Calculated properties

## hafnium dioxide [Pca2_1], Hf-site Sc complexed with Hf-site Zr, charge 0, spin 1/2, about C1 symmetry, nucleus: Zr with 7 O at 2.02 to 2.29 Å, part of the defect, 3.73 Å from the atom with the most spin
DD-PBE0 on HSE06 geometries results
remark: the electron may be partly the host's own; the isotropic part lacks core polarization
axial hyperfine parameter b of ⁹¹Zr (defined by A∥ = a + 2b): -0.14 MHz

## wurtzite GaN [P63mc], As on N's site next to Be on Ga's site, charge +1, atom: N with 1 Be at 1.74 Å, 2 Ga at 2.02 Å and 1 As at 2.22 Å, 1.7 Å from the defect
PBEsol ΔSCF on r²SCAN geometries results
remark: such values missed their lab check; less sure, as charge may have moved towards the hole
EB(N 1s) − EB(N 1s, perfect crystal): 0.81 eV

## 3C-carborundum, C-site Re, q = +1, 2S = 2, with off-center relaxation of Re
PBEsol results
remark: from a small supercell, whose images affect the defect strongly
on-site force constant of Re along the softest direction: 14.0 eV/Å²
on-site force constant of Re along the intermediate principal axis: 34.6 eV/Å²
on-site spring constant k_max of rhenium in the direction of greatest stiffness: 34.6 eV/Å²

## (01-12) GaF3 with one additional GaF3 unit, reaction Ga(NH3)* + 3 F* → GaF3(NH3)(g) at the added Ga atom (originally bonded to 6 F), 2.01 nm² surface cell
rev-vdW-DF2//r²SCAN+rVV10 results
remark: not checked against measurements
energy cost of releasing the etch product from the surface into the gas phase: 2.47 eV

## a-InGaZnO (In:Ga:Zn = 2:3:1), H atom (neighbours Ga at 1.59 Å (which has 3 O); nearest O at 2.53 and 2.59 Å) at an O vacancy holding two H (charge +2; as one H on metal and a hydroxyl; the missing O was bonded to 1 In and 2 Ga; nearest metals Ga at 1.8 Å, In at 2.2 Å, Ga at 2.5 Å, Ga at 3.4 Å and Ga at 3.8 Å)
r2SCAN results
remark: such values missed their lab check, which had only other elements; a learned potential made the glass
²H quadrupole coupling constant C_Q: 0.065 MHz
EFG asymmetry parameter η: 0.17

## beta-trisilicon tetranitride, Si-site Ge complexed with Si on the N site, charge +2, spin 1/2, on the N site with 3 Si at a mean 1.74 Å, about Cs symmetry, nucleus: Ge with 5 N at 2.50 to 2.87 Å and 3 Si at 2.50 to 2.83 Å, part of the defect and with the most spin
PBEsol on HSE06 geometries results
nuclear quadrupole coupling constant CQ of ⁷³Ge: -89.5 MHz
Voronoi spin population of the atom: 0.280 electrons

## antipolar orthorhombic (Pbca) ZrO2 with Zn on 3.12% of the cation sites and W on 3.12% of the cation sites, stress-free, one quasi-random Zr30ZnWO64 cell
r²SCAN+rVV10 results
remark: not checked against measurements
energy relative to the polar orthorhombic Pca2_1 phase: -13.0 meV per formula unit

## Zn4SeS3 [P-43m], P on S's site, an ordered alloy, in the growth that favours it most, with chemical potentials relative to the elements of -0.4 eV for P and -1.77 eV for S
r²SCAN with HSE06 band edges results
remark: an unsure finite-size correction; not checked against measurements
formation energy at the VBM for charge state +3: 1.50 eV

## Si0.5Ge0.5(100), with OH on each dimer's Si and H on its Ge, on alternate sides of the row, F atom (in F6Mo; bonded to Mo, and to Si of the surface) of reacted MoF6 (split into F5Mo (on Ge) and F (on Si)), coverage 0.82 per nm²
r²SCAN+rVV10 results
remark: one random arrangement of the alloy; other products may be lower
r(F-Mo): 2.39 Å
r(F_ads–Si_surf): 1.66 Å
z − z(top heavy atom of the adsorbate-free surface): -0.8 Å

## a-InGaZnO (In:Ga:Zn = 1:4:1), O atom (bonded to 1 In, 1 Ga and 1 Zn; 3.58 Å from the defect) (the higher in coupling of 2 such) at an O vacancy (charge +2; the missing O was bonded to 2 Ga and 1 Zn; nearest metals Zn at 2.0 Å, Ga at 2.3 Å, Ga at 2.6 Å, In at 3.0 Å and Ga at 3.7 Å)
r2SCAN results
remark: such values missed their lab check; a learned potential made the glass; includes a lasting rearrangement of the glass
NQCC C_Q for ¹⁷O: 5.92 MHz
EFG asymmetry parameter η: 0.48

## gas-phase dissociative ionization e⁻ + CoCp(CO)(py) → Co(CO)(py)⁺ + Cp + 2 e⁻, py: pyridine
B2GP-PLYP-D3(BJ)//ωB97X-D3(BJ) results
remark: not checked against measurements; the double hybrid and the other functionals disagree; a ground state's spin is unsure; spin-contaminated
0 K thermochemical limit for the reaction: 7.63 eV

## vacuum-separated Hf0.5Zr0.5O2 (-111) slab containing 6 cation layers and constructed from the monoclinic structure (space group P21/c), Hf and Zr in alternate planes, bare, doped with 1 Ta for Hf and 1 N for O per 44 Å² cell, dopants in the outermost cation layer
r²SCAN+rVV10 results
remark: not checked against measurements
mean doping-induced bond-vector change in cation layer 1 from the dopant-side face: 0.09 Å
mean doping-induced bond-vector change in cation layer 2 from the dopant-side face: 0.05 Å
mean doping-induced bond-vector change in cation layer 3 from the dopant-side face: 0.02 Å
mean doping-induced bond-vector change in cation layer 4 from the dopant-side face: 0.01 Å
mean doping-induced bond-vector change in cation layer 5 from the dopant-side face: 0.00 Å
mean doping-induced bond-vector change in cation layer 6 from the dopant-side face: 0.00 Å

## V atom occupying an Ir site in amorphous Ir45Ta55, mean of the per-site values
PBEsol on r²SCAN geometries results
remark: not checked against measurements; a learned potential made the glass; only 2 sites gave a value
substitutional defect formation energy (bulk V and bulk Ir reservoirs): 0.71 eV

## regular As-As bond with added NH near the interface of Al2O3 on As-terminated GaAs(001), distance from interface 1 1.0 Å, within GaAs, upper (001) face ending in As and adjoining Al2O3
HSE06 results
remark: one site in one model; one charge is only metastable; a lower structure may be missing; the passivant doesn't stay bonded at the defect; the defect moves or rebonds away from this site; includes a wider rearrangement of the stack; this method missed its lab check
Et − Ev (0/-1), GaAs: -0.02 eV

## hydrogen interstitial (H_i) in amorphous Ga-Sn oxide with Ga:Sn = 1:1
HISS results
remark: a learned potential made the glass; leaves out levels buried in the valence band
std. dev. over sites of the occupied H KS level, charge -1: 0.26 eV

## B diffusion along the (11-22)[1-100] symmetric tilt grain boundary in hcp Ru
PBEsol results
remark: the same calculation in r2SCAN missed its lab check
energy barrier for interstitial boron migration parallel to [1-100]: 3.11 eV
energy barrier for interstitial boron migration parallel to [11-2-3]: 2.39 eV